Within GGA-PBEsol, Zn-Ti co-doped wurtzite AlN with 4.17% Zn and 4.17% Ti on the cation sites (σ = 0, single SQS configuration, Al44Zn2Ti2N48) (remark: the same calculation in HSE06 missed its lab check) is found to have a calculated band-gap energy (counting any defect levels) of 2.7 eV.
Within LDA, tetragonal HfO2 in P42/nmc with non-compensating O vacancies at 1.56% of the O sites (Hf32O63 supercell, zero stress) (remark: not checked against measurements) is found to have a calculated band-gap energy (counting any defect levels) of 1.5 eV.
Ca-substituted anatase TiO2 with 2 Ca on the Ti sublattice and 2 vacancies on the O sublattice per 8 f.u. (lowest-energy arrangement identified, zero stress, space group P-1) was studied in HSE06 on r2SCAN+rVV10 geometries (remark: not checked against measurements; the anatase cell is probably only metastable; the anatase cell is partly reconstructed), where its calculated band-gap energy equals 4.5 eV.
Within HSE06 on r2SCAN+rVV10 geometries, the 180° domain wall on (10-10) in wurtzite BN (the zigzag inversion boundary IDB*) (remark: not checked against measurements; small changes of the gap are unreliable) is found to have a calculated band-gap energy (of a single domain, on the supercell's k-mesh) of 6.7 eV, a calculated band-gap energy (with the walls, on the supercell's k-mesh) of 6.6 eV, a valence band maximum relative to that of a single domain of 0.00 eV and a ΔEc relative to a single domain of -0.06 eV.